Relaxed structures from a DFT study of these cases:
- an S vacancy with added F near the interface of h-BN on monolayer MoS2
- an S vacancy near the interface of h-BN on monolayer MoS2

They can include metastable forms and reference structures, such as a clean host or a free molecule. Learned potentials proposed many of the starting structures, and made any amorphous part.

A periodic cell (B126Mo26N126S51, charge +1, net moment 1 μB), relaxed in HSE06+D3(BJ):
329
Lattice="11.4384 0 0 0 19.8119 0 0 0 16.3476" pbc="T T T"
S 3.935 0.003 1.535
S 2.189 6.091 1.545
S 10.544 6.862 1.538
S 7.465 7.617 1.541
S 4.393 8.377 1.544
S 1.313 9.145 1.538
S 9.667 9.91 1.537
S 6.589 10.672 1.54
S 3.513 11.431 1.538
S 0.431 12.193 1.536
S 8.787 12.965 1.54
S 5.71 13.727 1.539
S 2.631 14.479 1.533
S 10.985 15.247 1.535
S 4.829 16.77 1.533
S 1.746 17.527 1.53
S 0.811 0.774 1.558
S 6.176 2.271 1.566
S 3.033 3.041 1.558
S 11.382 3.78 1.563
S 8.353 4.526 1.564
S 5.279 5.309 1.563
S 7.912 16.038 1.552
S 10.091 18.34 1.557
S 7.051 19.09 1.558
Mo 10.542 0.253 3.107
Mo 7.449 1.014 3.11
Mo 4.373 1.771 3.075
Mo 1.262 2.528 3.098
Mo 9.659 3.309 3.11
Mo 6.606 4.034 3.103
Mo 3.499 4.816 3.085
Mo 0.421 5.586 3.071
Mo 8.786 6.346 3.07
Mo 5.713 7.105 3.08
Mo 2.628 7.872 3.075
Mo 10.987 8.639 3.069
Mo 7.91 9.399 3.072
Mo 4.831 10.161 3.073
Mo 1.752 10.925 3.07
Mo 10.108 11.69 3.07
Mo 7.029 12.454 3.073
Mo 3.95 13.214 3.07
Mo 0.87 13.977 3.068
Mo 9.229 14.747 3.074
Mo 6.146 15.51 3.073
Mo 3.067 16.262 3.064
Mo 11.424 17.028 3.064
Mo 8.351 17.824 3.095
Mo 5.261 18.548 3.066
Mo 2.175 19.306 3.063
S 0.848 0.733 4.633
S 9.217 1.524 4.581
S 6.131 2.251 4.638
S 3.045 3.035 4.613
S 11.393 3.829 4.635
S 8.371 4.578 4.637
S 5.27 5.324 4.615
S 2.179 6.098 4.61
S 10.544 6.865 4.602
S 7.474 7.622 4.608
S 4.391 8.384 4.608
S 1.309 9.149 4.604
S 9.669 9.91 4.604
S 6.59 10.672 4.605
S 3.511 11.434 4.604
S 0.432 12.196 4.602
S 8.789 12.962 4.605
S 5.707 13.726 4.604
S 2.63 14.484 4.601
S 10.993 15.25 4.603
S 7.907 16.022 4.608
S 4.82 16.773 4.603
S 1.747 17.527 4.597
S 10.131 18.304 4.632
S 6.998 19.073 4.634
S 3.931 19.803 4.601
B 5.172 0.071 7.901
N 8.985 0.07 7.891
B 2.722 0.543 7.91
N 6.534 0.543 7.901
B 0.271 1.014 7.904
N 4.083 1.015 7.921
N 1.633 1.486 7.922
B 9.257 1.486 7.89
B 6.805 1.959 7.921
N 10.62 1.958 7.892
N 8.168 2.43 7.897
B 10.893 3.373 7.913
N 0.816 3.844 7.947
B 8.44 3.845 7.908
N 9.803 4.316 7.898
N 7.35 4.788 7.927
B 10.075 5.732 7.896
N -0.001 6.202 7.91
B 7.623 6.204 7.91
N 8.985 6.674 7.878
N 6.533 7.146 7.917
B 0.271 7.618 7.899
N 4.082 7.617 7.944
N 1.632 8.089 7.912
B 9.258 8.091 7.875
B 6.806 8.562 7.895
N 10.62 8.562 7.872
B 4.355 9.033 7.905
N 8.168 9.034 7.876
B 1.904 9.505 7.894
N 5.717 9.505 7.89
N 3.266 9.976 7.884
B 10.892 9.978 7.892
N 0.815 10.449 7.89
B 8.441 10.45 7.903
B 5.99 10.92 7.894
N 9.803 10.921 7.913
B 3.539 11.392 7.88
N 7.352 11.393 7.915
B 1.087 11.865 7.907
N 4.901 11.864 7.884
N 2.449 12.336 7.887
B 7.625 12.807 7.95
N 11.436 12.808 7.946
B 5.174 13.279 7.902
B 2.721 13.751 7.896
N 6.535 13.75 7.939
N 4.083 14.222 7.887
N 1.631 14.694 7.917
B 6.807 15.165 7.946
B 4.356 15.636 7.889
B 1.903 16.108 7.903
N 5.718 16.108 7.906
N 3.265 16.58 7.872
N 0.814 17.052 7.914
B 5.99 17.523 7.901
N 9.801 17.523 7.944
B 3.538 17.995 7.875
N 7.351 17.995 7.915
B 1.087 18.466 7.898
N 4.9 18.468 7.876
N 2.449 18.94 7.879
B 10.074 18.938 7.911
B 7.623 19.41 7.903
N 11.436 19.41 7.897
B 4.355 2.43 7.963
B 1.905 2.901 7.959
N 5.717 2.902 7.958
N 3.266 3.373 7.989
B 5.988 4.317 7.965
B 3.538 4.788 7.997
B 1.088 5.26 7.952
N 4.899 5.26 7.99
N 2.449 5.731 7.981
B 5.171 6.675 7.956
B 2.721 7.146 7.951
B 10.075 12.336 7.953
N 8.986 13.279 7.98
B 0.27 14.223 7.954
B 9.258 14.693 7.989
N 10.619 15.166 7.981
N 8.168 15.636 7.976
B 10.891 16.579 7.952
B 8.44 17.05 7.95
N 1.904 9.505 11.249
B 5.717 9.505 11.25
B 3.266 9.976 11.248
N 10.892 9.976 11.249
B 0.815 10.448 11.248
N 8.441 10.448 11.248
N 5.989 10.92 11.247
B 9.802 10.92 11.248
N 3.538 11.391 11.246
B 7.351 11.391 11.248
N 1.087 11.863 11.246
B 4.9 11.863 11.247
B 2.449 12.335 11.246
N 10.075 12.335 11.247
N 7.623 12.807 11.248
B 11.436 12.806 11.247
N 5.172 13.278 11.247
B 8.985 13.278 11.248
B 6.534 13.75 11.249
N 2.721 13.75 11.247
N 0.271 14.222 11.249
B 4.083 14.221 11.249
B 1.632 14.693 11.25
N 5.173 0.07 11.266
B 8.986 0.07 11.27
N 2.722 0.542 11.266
B 6.535 0.542 11.269
N 0.27 1.014 11.27
B 4.083 1.014 11.267
B 1.632 1.486 11.268
N 9.258 1.486 11.274
N 6.807 1.957 11.272
B 10.62 1.957 11.271
N 4.356 2.429 11.268
B 8.168 2.429 11.272
N 1.904 2.901 11.268
B 5.717 2.901 11.269
B 3.266 3.373 11.266
N 10.892 3.372 11.27
B 0.815 3.844 11.267
N 8.441 3.844 11.27
N 5.99 4.316 11.267
B 9.802 4.316 11.268
N 3.539 4.787 11.263
B 7.351 4.788 11.266
N 1.087 5.259 11.263
B 4.9 5.26 11.262
B 2.449 5.731 11.26
N 10.075 5.731 11.263
N 7.624 6.203 11.261
B 11.436 6.203 11.26
N 5.173 6.675 11.258
B 8.985 6.675 11.259
N 2.721 7.146 11.255
B 6.534 7.146 11.257
N 0.27 7.618 11.255
B 4.083 7.618 11.254
B 1.632 8.09 11.253
N 9.258 8.089 11.254
N 6.807 8.561 11.252
B 10.619 8.561 11.252
N 4.356 9.033 11.25
B 8.168 9.033 11.251
N 9.258 14.694 11.251
N 6.806 15.165 11.252
B 10.619 15.165 11.252
N 4.355 15.637 11.252
B 8.168 15.637 11.254
N 1.904 16.109 11.253
B 5.717 16.108 11.254
B 3.266 16.58 11.255
N 10.892 16.581 11.257
B 0.815 17.052 11.257
N 8.441 17.052 11.26
N 5.99 17.524 11.26
B 9.803 17.524 11.261
N 3.539 17.995 11.259
B 7.351 17.995 11.263
N 1.087 18.467 11.262
B 4.9 18.467 11.262
B 2.449 18.939 11.263
N 10.075 18.939 11.267
N 7.624 19.411 11.269
B 11.437 19.411 11.267
N 3.266 3.373 14.541
B 3.538 4.788 14.527
N 4.899 5.259 14.535
N 2.449 5.73 14.534
B 10.075 12.336 14.54
B 7.625 12.807 14.544
N 11.436 12.808 14.544
N 8.986 13.279 14.514
B 0.269 14.222 14.54
B 9.258 14.693 14.512
N 10.618 15.166 14.519
N 8.168 15.637 14.532
B 5.171 0.07 14.628
B 2.722 0.542 14.617
N 6.533 0.543 14.646
B 0.271 1.014 14.647
N 4.083 1.015 14.605
N 1.633 1.486 14.618
B 6.805 1.958 14.636
B 4.355 2.43 14.571
B 1.905 2.901 14.579
N 5.717 2.902 14.589
B 10.893 3.373 14.64
N 0.816 3.844 14.594
B 8.44 3.846 14.647
B 5.988 4.317 14.574
N 9.803 4.316 14.65
N 7.35 4.788 14.615
B 1.088 5.26 14.571
B 10.075 5.732 14.63
B 7.622 6.204 14.614
N 11.437 6.202 14.605
B 5.171 6.675 14.557
N 8.985 6.675 14.639
B 2.721 7.146 14.555
N 6.533 7.146 14.594
B 0.271 7.618 14.604
N 4.082 7.617 14.56
N 1.632 8.089 14.588
B 9.258 8.091 14.63
B 6.806 8.562 14.607
N 10.62 8.562 14.627
B 4.355 9.033 14.592
N 8.168 9.034 14.624
B 1.904 9.505 14.601
N 5.717 9.505 14.607
N 3.266 9.976 14.609
B 10.892 9.978 14.602
N 0.815 10.449 14.603
B 8.441 10.45 14.592
B 5.99 10.92 14.599
N 9.803 10.922 14.579
B 3.538 11.392 14.611
N 7.352 11.393 14.578
B 1.087 11.865 14.583
N 4.901 11.864 14.608
N 2.449 12.336 14.603
B 5.174 13.278 14.59
B 2.721 13.751 14.595
N 6.535 13.75 14.556
N 4.083 14.222 14.605
N 1.631 14.694 14.576
B 6.807 15.164 14.556
B 4.356 15.636 14.609
B 1.903 16.108 14.596
N 5.718 16.108 14.598
N 3.265 16.58 14.628
B 10.891 16.579 14.561
B 8.44 17.05 14.575
N 0.814 17.052 14.595
B 5.989 17.522 14.617
N 9.801 17.523 14.588
B 3.538 17.995 14.634
N 7.351 17.994 14.618
B 1.087 18.466 14.624
N 4.9 18.467 14.641
N 2.449 18.939 14.638
B 10.074 18.937 14.636
B 7.623 19.41 14.647
N 11.436 19.41 14.646
N 8.985 0.07 14.674
B 9.257 1.486 14.678
N 10.62 1.957 14.676
N 8.167 2.43 14.675

A periodic cell (B126Mo26N126S51, charge -2), relaxed in HSE06+D3(BJ):
329
Lattice="11.4384 0 0 0 19.8119 0 0 0 16.3476" pbc="T T T"
S 11.273 2.894 1.55
S 2.026 5.229 1.546
S 10.375 5.984 1.535
S 7.305 6.736 1.533
S 4.219 7.52 1.53
S 1.13 8.292 1.523
S 9.488 9.053 1.519
S 6.412 9.816 1.52
S 3.326 10.59 1.518
S 0.239 11.363 1.516
S 8.601 12.123 1.52
S 5.526 12.887 1.524
S 2.44 13.656 1.52
S 10.788 14.442 1.526
S 7.721 15.199 1.546
S 4.651 15.95 1.539
S 1.553 16.723 1.537
S 0.664 0.007 1.552
S 6.055 1.399 1.616
S 2.921 2.207 1.581
S 8.234 3.602 1.601
S 5.123 4.459 1.565
S 9.892 17.599 1.595
S 6.881 18.292 1.595
S 3.774 19 1.572
Mo 1.562 10.085 3.047
Mo 9.921 10.844 3.046
Mo 6.844 11.602 3.05
Mo 3.76 12.372 3.048
Mo 0.674 13.147 3.046
Mo 4.226 0.947 3.123
Mo 1.164 1.716 3.131
Mo 9.606 2.362 3.142
Mo 6.427 3.196 3.116
Mo 3.354 3.987 3.098
Mo 0.265 4.733 3.078
Mo 8.632 5.476 3.076
Mo 5.544 6.259 3.071
Mo 2.455 7.028 3.061
Mo 10.81 7.786 3.053
Mo 7.733 8.541 3.051
Mo 4.649 9.315 3.051
Mo 9.036 13.902 3.057
Mo 5.96 14.658 3.066
Mo 2.877 15.429 3.057
Mo 11.233 16.219 3.068
Mo 8.139 16.965 3.104
Mo 5.083 17.709 3.1
Mo 1.999 18.487 3.085
Mo 10.392 19.389 3.131
Mo 7.273 0.155 3.249
S 8.218 3.7 4.624
S 5.116 4.5 4.627
S 2.018 5.265 4.609
S 10.378 6.011 4.593
S 7.31 6.763 4.594
S 4.216 7.541 4.59
S 1.126 8.307 4.583
S 9.489 9.061 4.579
S 6.413 9.819 4.579
S 3.323 10.592 4.578
S 0.239 11.363 4.575
S 8.603 12.113 4.58
S 5.521 12.871 4.584
S 2.435 13.645 4.578
S 10.797 14.423 4.583
S 7.719 15.155 4.606
S 4.628 15.915 4.603
S 1.555 16.696 4.592
S 9.93 17.505 4.61
S 3.756 18.969 4.628
S 9.047 0.692 4.706
S 5.952 1.468 4.691
S 2.923 2.227 4.656
S 11.272 2.994 4.662
S 6.814 18.165 4.681
S 0.703 19.735 4.659
B 5.223 0.33 7.944
B 2.77 0.802 7.924
N 4.133 1.273 7.924
N 1.68 1.745 7.935
B 4.405 2.688 7.915
B 1.954 3.159 7.916
N 5.767 3.16 7.929
N 3.316 3.632 7.917
B 10.941 3.63 7.921
N 0.865 4.103 7.92
B 8.489 4.101 7.91
B 6.039 4.574 7.918
N 9.851 4.574 7.903
B 3.588 5.047 7.933
N 7.4 5.047 7.908
B 1.138 5.518 7.921
N 4.949 5.52 7.943
B 10.124 5.989 7.885
N 0.048 6.462 7.911
B 7.672 6.461 7.896
N 9.034 6.934 7.883
N 6.582 7.406 7.932
B 0.321 7.876 7.919
B 9.307 8.348 7.879
B 6.854 8.82 7.92
N 10.669 8.82 7.895
N 8.216 9.292 7.888
B 10.941 10.235 7.887
N 0.865 10.706 7.919
B 8.489 10.707 7.87
B 6.037 11.179 7.915
N 9.852 11.179 7.863
B 3.587 11.65 7.933
N 7.399 11.651 7.881
B 1.136 12.122 7.895
N 4.948 12.122 7.92
N 2.498 12.593 7.909
B 10.124 12.595 7.862
N 0.047 13.066 7.875
B 7.672 13.067 7.873
B 5.221 13.538 7.888
N 9.034 13.539 7.872
B 2.77 14.01 7.88
N 6.583 14.01 7.888
B 0.319 14.483 7.885
N 4.132 14.481 7.881
N 1.681 14.954 7.884
B 9.307 14.955 7.909
B 6.857 15.426 7.91
N 10.668 15.426 7.923
B 4.405 15.898 7.883
N 8.218 15.897 7.948
B 1.953 16.37 7.896
N 5.768 16.368 7.919
N 3.315 16.841 7.893
N 0.863 17.313 7.947
B 6.041 17.784 7.949
B 3.588 18.256 7.911
N 4.951 18.726 7.939
N 2.497 19.199 7.934
N 9.034 0.329 8.049
N 6.584 0.8 7.987
B 0.318 1.272 7.967
B 9.306 1.743 7.989
B 6.856 2.215 7.953
N 10.667 2.216 7.971
N 8.217 2.687 7.962
N 2.499 5.991 7.953
B 5.221 6.934 7.953
B 2.771 7.405 7.97
N 4.132 7.878 7.989
N 1.682 8.348 7.966
B 4.404 9.292 7.974
B 1.954 9.763 7.954
N 5.765 9.764 7.952
N 3.315 10.235 7.976
B 10.94 16.842 7.959
B 8.491 17.313 7.994
N 9.852 17.784 8.022
N 7.402 18.254 8.014
B 1.135 18.728 7.956
B 10.123 19.199 8.026
N 0.046 19.67 8.005
B 7.674 19.669 8.017
N 2.773 7.403 11.246
B 6.586 7.403 11.248
N 0.322 7.875 11.243
B 4.135 7.875 11.244
B 1.684 8.347 11.241
N 9.31 8.347 11.242
N 6.859 8.819 11.24
B 10.671 8.818 11.24
N 4.408 9.29 11.238
B 8.22 9.29 11.238
N 1.956 9.762 11.236
B 5.769 9.762 11.237
B 3.318 10.234 11.236
N 10.944 10.234 11.235
B 0.867 10.706 11.235
N 8.493 10.706 11.235
N 6.042 11.177 11.235
B 9.854 11.177 11.235
N 3.591 11.649 11.235
B 7.403 11.649 11.236
N 1.139 12.121 11.235
B 4.952 12.121 11.236
B 2.501 12.593 11.237
N 10.127 12.592 11.237
B 0.05 13.064 11.239
N 7.676 13.064 11.24
N 5.224 13.536 11.241
B 9.037 13.536 11.242
N 2.773 14.008 11.242
B 6.586 14.008 11.245
N 0.322 14.479 11.245
B 4.135 14.48 11.246
B 1.684 14.951 11.248
N 5.224 0.328 11.282
B 9.037 0.328 11.285
N 2.773 0.799 11.279
B 6.586 0.799 11.285
N 0.322 1.271 11.282
B 4.135 1.271 11.28
B 1.684 1.743 11.279
N 9.31 1.743 11.287
N 6.858 2.215 11.284
B 10.671 2.214 11.282
N 4.407 2.686 11.278
B 8.22 2.686 11.282
N 1.956 3.158 11.274
B 5.769 3.158 11.277
B 3.318 3.629 11.272
N 10.944 3.63 11.274
B 0.867 4.101 11.269
N 8.493 4.102 11.274
N 6.042 4.573 11.269
B 9.854 4.573 11.269
N 3.59 5.045 11.263
B 7.403 5.044 11.266
N 1.139 5.517 11.259
B 4.952 5.516 11.261
B 2.501 5.988 11.256
N 10.127 5.988 11.257
B 0.05 6.46 11.253
N 7.676 6.46 11.255
N 5.225 6.931 11.25
B 9.037 6.931 11.251
N 9.31 14.951 11.251
N 6.858 15.423 11.255
B 10.671 15.423 11.254
N 4.407 15.894 11.256
B 8.22 15.895 11.259
N 1.956 16.366 11.258
B 5.769 16.366 11.261
B 3.318 16.838 11.262
N 10.944 16.837 11.265
B 0.867 17.31 11.266
N 8.492 17.309 11.271
N 6.041 17.781 11.273
B 9.854 17.781 11.274
N 3.59 18.253 11.271
B 7.403 18.253 11.278
N 1.139 18.724 11.275
B 4.952 18.724 11.276
B 2.501 19.196 11.275
N 10.127 19.196 11.283
B 0.05 19.668 11.28
N 7.675 19.668 11.287
B 5.226 6.931 14.549
B 2.777 7.402 14.52
N 4.138 7.874 14.495
N 1.687 8.345 14.508
B 4.409 9.288 14.495
B 1.959 9.759 14.509
N 5.77 9.761 14.513
N 3.32 10.231 14.485
N 0.87 10.702 14.54
B 6.043 11.175 14.55
B 3.592 11.646 14.531
N 4.953 12.118 14.546
N 9.857 17.78 14.534
B 5.228 0.326 14.63
N 9.04 0.326 14.597
B 2.776 0.798 14.637
N 6.59 0.797 14.605
B 0.324 1.27 14.604
N 4.138 1.269 14.645
N 1.686 1.742 14.624
B 9.312 1.741 14.612
B 6.861 2.212 14.628
N 10.673 2.213 14.602
B 4.41 2.685 14.648
N 8.223 2.684 14.616
B 1.959 3.156 14.635
N 5.772 3.157 14.637
N 3.321 3.63 14.634
B 10.946 3.627 14.627
N 0.87 4.101 14.619
B 8.495 4.098 14.638
B 6.044 4.572 14.626
N 9.857 4.571 14.633
B 3.593 5.044 14.599
N 7.405 5.044 14.628
B 1.143 5.515 14.597
N 4.955 5.517 14.586
N 2.505 5.988 14.56
B 10.13 5.986 14.626
N 0.054 6.459 14.59
B 7.677 6.459 14.612
N 9.04 6.931 14.614
N 6.588 7.403 14.56
B 0.326 7.873 14.562
B 9.312 8.345 14.598
B 6.86 8.817 14.554
N 10.675 8.817 14.575
N 8.222 9.289 14.58
B 10.947 10.231 14.575
B 8.494 10.704 14.593
N 9.857 11.175 14.598
N 7.404 11.647 14.582
B 1.142 12.118 14.567
N 2.503 12.589 14.557
B 10.129 12.591 14.603
N 0.053 13.062 14.591
B 7.678 13.063 14.599
B 5.227 13.534 14.591
N 9.04 13.535 14.6
B 2.775 14.005 14.598
N 6.589 14.006 14.595
B 0.324 14.479 14.594
N 4.137 14.476 14.606
N 1.686 14.949 14.601
B 9.313 14.951 14.581
B 6.862 15.422 14.593
N 10.674 15.422 14.568
B 4.411 15.893 14.622
N 8.224 15.893 14.562
B 1.958 16.366 14.609
N 5.773 16.364 14.599
N 3.321 16.836 14.622
B 10.946 16.838 14.56
N 0.869 17.309 14.572
B 8.496 17.309 14.555
B 6.046 17.78 14.6
B 3.594 18.252 14.628
N 7.407 18.251 14.562
B 1.141 18.725 14.589
N 4.956 18.723 14.616
N 2.503 19.195 14.615
B 10.129 19.195 14.569
N 0.052 19.667 14.566
B 7.679 19.666 14.593

A periodic cell (B126Mo26N126S51, charge -1, net moment 1 μB), relaxed in HSE06+D3(BJ):
329
Lattice="11.4384 0 0 0 19.8119 0 0 0 16.3476" pbc="T T T"
S 8.584 0.693 1.484
S 5.528 1.451 1.528
S 2.429 2.208 1.517
S 10.826 2.96 1.518
S 7.722 3.737 1.537
S 1.13 16.669 1.512
S 9.484 17.434 1.509
S 6.413 18.207 1.538
S 3.358 18.964 1.489
S 0.249 19.718 1.485
S 4.633 4.489 1.551
S 1.562 5.248 1.561
S 9.929 6.006 1.56
S 6.838 6.773 1.562
S 3.756 7.536 1.568
S 0.681 8.296 1.57
S 9.044 9.055 1.571
S 5.961 9.824 1.571
S 2.879 10.589 1.572
S 11.242 11.346 1.569
S 8.166 12.11 1.568
S 5.085 12.876 1.568
S 2.006 13.635 1.56
S 10.367 14.395 1.556
S 7.289 15.161 1.554
S 4.212 15.921 1.552
Mo 3.758 0.932 3.046
Mo 0.676 1.639 3.022
Mo 9.055 2.448 3.046
Mo 1.6 18.493 2.983
Mo 9.917 19.265 2.98
Mo 6.853 0.182 3.057
Mo 5.963 3.218 3.07
Mo 2.874 3.965 3.081
Mo 11.247 4.722 3.084
Mo 8.164 5.498 3.085
Mo 5.077 6.258 3.093
Mo 1.999 7.021 3.1
Mo 10.362 7.78 3.1
Mo 7.28 8.548 3.1
Mo 4.199 9.315 3.103
Mo 1.121 10.077 3.103
Mo 9.484 10.838 3.101
Mo 6.405 11.605 3.101
Mo 3.322 12.372 3.1
Mo 0.246 13.131 3.094
Mo 8.608 13.895 3.091
Mo 5.531 14.66 3.091
Mo 2.446 15.426 3.075
Mo 10.812 16.195 3.066
Mo 7.735 16.951 3.069
Mo 4.649 17.712 3.066
S 8.658 0.681 4.579
S 5.521 1.436 4.589
S 2.403 2.134 4.586
S 10.816 2.878 4.586
S 7.734 3.706 4.596
S 4.637 4.465 4.615
S 1.56 5.229 4.623
S 9.925 5.985 4.622
S 6.842 6.758 4.624
S 3.759 7.527 4.631
S 0.68 8.291 4.633
S 9.044 9.053 4.631
S 5.963 9.823 4.633
S 2.879 10.592 4.633
S 11.242 11.355 4.632
S 8.168 12.12 4.63
S 5.086 12.888 4.628
S 2.002 13.659 4.624
S 10.371 14.424 4.613
S 7.297 15.184 4.617
S 4.205 15.942 4.609
S 1.124 16.771 4.572
S 9.53 17.523 4.569
S 6.411 18.224 4.598
S 3.284 18.998 4.584
B 5.361 0.33 7.878
N 9.175 0.329 7.933
B 2.909 0.801 7.912
N 6.724 0.801 7.881
B 0.459 1.273 7.926
N 4.271 1.273 7.886
N 1.82 1.745 7.927
B 9.447 1.743 7.918
B 6.996 2.216 7.876
N 10.808 2.216 7.931
B 4.544 2.688 7.874
N 8.357 2.687 7.894
B 2.092 3.159 7.901
N 5.906 3.16 7.867
N 3.454 3.632 7.886
B 11.08 3.63 7.904
N 1.003 4.103 7.898
B 8.629 4.103 7.89
B 6.178 4.576 7.89
N 9.991 4.575 7.894
B 3.728 5.047 7.9
N 7.54 5.048 7.899
B 1.276 5.518 7.89
N 5.09 5.52 7.917
N 2.639 5.991 7.909
B 10.263 5.99 7.892
N 0.187 6.462 7.889
B 7.812 6.463 7.93
N 9.173 6.935 7.92
B 2.912 7.405 7.939
B 0.46 7.877 7.903
N 1.822 8.348 7.931
B 9.445 8.35 7.933
N 10.807 8.821 7.913
B 2.094 9.763 7.94
B 11.08 10.236 7.91
N 1.004 10.706 7.912
N 9.99 11.179 7.916
B 1.276 12.122 7.901
N 2.638 12.593 7.918
B 10.263 12.594 7.896
N 0.187 13.065 7.885
B 7.812 13.065 7.923
B 5.361 13.536 7.922
N 9.174 13.537 7.901
B 2.91 14.009 7.901
N 6.722 14.008 7.91
B 0.459 14.482 7.895
N 4.272 14.48 7.899
N 1.821 14.953 7.9
B 9.447 14.953 7.899
B 6.996 15.424 7.886
N 10.809 15.425 7.911
B 4.544 15.897 7.882
N 8.358 15.896 7.899
B 2.093 16.369 7.911
N 5.906 16.367 7.876
N 3.454 16.84 7.9
B 11.081 16.84 7.931
N 1.004 17.312 7.941
B 8.631 17.311 7.911
B 6.179 17.783 7.878
N 9.992 17.783 7.943
B 3.727 18.256 7.9
N 7.542 18.254 7.9
B 1.276 18.727 7.93
N 5.089 18.727 7.884
N 2.637 19.199 7.93
B 10.264 19.198 7.932
N 0.187 19.67 7.922
B 7.814 19.669 7.902
B 5.362 6.934 7.962
N 6.723 7.406 7.979
N 4.273 7.877 7.985
B 6.995 8.821 7.997
B 4.545 9.292 8.001
N 8.356 9.293 7.976
N 5.906 9.764 8.023
N 3.456 10.234 7.982
B 8.628 10.707 7.954
B 6.178 11.178 7.991
B 3.727 11.65 7.957
N 7.539 11.65 7.968
N 5.088 12.121 7.971
N 5.361 0.329 11.232
B 9.174 0.329 11.227
N 2.91 0.801 11.228
B 6.723 0.801 11.232
N 0.459 1.273 11.225
B 4.272 1.272 11.232
B 1.821 1.744 11.229
N 9.446 1.744 11.23
N 6.995 2.216 11.236
B 10.808 2.216 11.23
N 4.544 2.688 11.238
B 8.357 2.687 11.236
N 2.093 3.16 11.237
B 5.906 3.159 11.24
B 3.455 3.631 11.241
N 11.081 3.631 11.238
B 1.004 4.103 11.242
N 8.629 4.103 11.243
N 6.178 4.574 11.248
B 9.991 4.574 11.245
N 3.727 5.046 11.25
B 7.54 5.046 11.25
N 0.459 14.48 11.249
B 1.821 14.952 11.247
N 9.446 14.952 11.247
N 6.995 15.424 11.247
B 10.808 15.424 11.243
N 4.544 15.896 11.244
B 8.357 15.896 11.242
N 2.093 16.367 11.238
B 5.906 16.367 11.242
B 3.455 16.839 11.237
N 11.08 16.839 11.233
B 1.004 17.311 11.231
N 8.629 17.311 11.234
N 6.178 17.782 11.235
B 9.991 17.782 11.23
N 3.727 18.254 11.232
B 7.54 18.254 11.232
N 1.276 18.726 11.225
B 5.089 18.726 11.232
B 2.638 19.198 11.228
N 10.263 19.198 11.224
B 0.187 19.669 11.225
N 7.812 19.669 11.229
N 1.276 5.518 11.251
B 5.089 5.518 11.253
B 2.638 5.99 11.254
N 10.264 5.99 11.254
B 0.187 6.461 11.256
N 7.813 6.461 11.257
N 5.361 6.933 11.259
B 9.174 6.933 11.258
N 2.91 7.405 11.261
B 6.723 7.405 11.261
N 0.459 7.877 11.262
B 4.272 7.877 11.262
B 1.821 8.348 11.263
N 9.447 8.348 11.263
N 6.996 8.82 11.265
B 10.808 8.82 11.264
N 4.544 9.292 11.266
B 8.357 9.292 11.265
N 2.093 9.763 11.266
B 5.906 9.764 11.265
B 3.455 10.235 11.265
N 11.08 10.235 11.265
B 1.004 10.707 11.264
N 8.63 10.707 11.265
N 6.178 11.179 11.265
B 9.991 11.179 11.264
N 3.727 11.65 11.264
B 7.54 11.651 11.263
N 1.276 12.122 11.261
B 5.089 12.122 11.262
B 2.638 12.594 11.26
N 10.264 12.594 11.26
B 0.187 13.066 11.257
N 7.812 13.066 11.259
N 5.361 13.537 11.257
B 9.174 13.538 11.255
N 2.91 14.009 11.253
B 6.723 14.009 11.254
B 4.272 14.481 11.252
N 9.175 0.327 14.506
B 2.909 0.8 14.539
B 0.458 1.27 14.499
N 1.819 1.743 14.524
B 9.447 1.742 14.535
N 10.807 2.214 14.521
N 6.723 7.405 14.545
N 4.272 7.876 14.546
B 6.994 8.82 14.537
B 4.544 9.29 14.535
N 5.905 9.762 14.515
B 6.177 11.177 14.543
B 11.081 16.84 14.533
N 1.004 17.311 14.512
N 9.992 17.782 14.505
B 1.275 18.726 14.492
N 2.637 19.198 14.514
B 10.264 19.197 14.486
N 0.186 19.668 14.458
B 5.361 0.328 14.586
N 6.723 0.799 14.582
N 4.27 1.272 14.579
B 6.996 2.214 14.596
B 4.543 2.686 14.602
N 8.357 2.686 14.578
B 2.092 3.157 14.576
N 5.906 3.158 14.614
N 3.454 3.63 14.6
B 11.08 3.628 14.578
N 1.003 4.101 14.592
B 8.629 4.101 14.599
B 6.178 4.574 14.605
N 9.991 4.573 14.602
B 3.727 5.045 14.603
N 7.54 5.046 14.599
B 1.276 5.516 14.618
N 5.089 5.518 14.59
N 2.638 5.989 14.605
B 10.263 5.988 14.62
N 0.186 6.46 14.629
B 7.811 6.461 14.584
B 5.362 6.933 14.559
N 9.173 6.933 14.6
B 2.911 7.404 14.588
B 0.459 7.876 14.626
N 1.822 8.347 14.603
B 9.445 8.348 14.598
N 10.807 8.819 14.621
N 8.356 9.291 14.56
B 2.094 9.762 14.596
N 3.455 10.233 14.556
B 11.08 10.234 14.626
N 1.004 10.705 14.623
B 8.628 10.706 14.581
N 9.989 11.178 14.617
B 3.727 11.649 14.574
N 7.538 11.649 14.564
B 1.276 12.121 14.626
N 5.088 12.12 14.559
N 2.638 12.592 14.607
B 10.262 12.593 14.628
N 0.186 13.065 14.636
B 7.811 13.064 14.598
B 5.36 13.536 14.595
N 9.173 13.537 14.616
B 2.909 14.008 14.611
N 6.722 14.007 14.603
B 0.459 14.481 14.61
N 4.271 14.479 14.609
N 1.821 14.953 14.599
B 9.447 14.953 14.601
B 6.995 15.424 14.611
N 10.808 15.425 14.581
B 4.543 15.896 14.611
N 8.358 15.895 14.59
B 2.092 16.369 14.568
N 5.906 16.367 14.613
N 3.454 16.84 14.579
B 8.631 17.311 14.558
B 6.179 17.783 14.596
B 3.726 18.255 14.564
N 7.541 18.253 14.565
N 5.088 18.726 14.582
B 7.814 19.668 14.553
